Calculated properties

tetragonal scandium tantalate (space group I4<sub>1</sub>/a); GGA-PBEsol; static dielectric constant 66